Simulation summary

[r²SCAN+SOC] cubic TaMo15 (No. 221): volume per atom = 15.8 Å^3/atom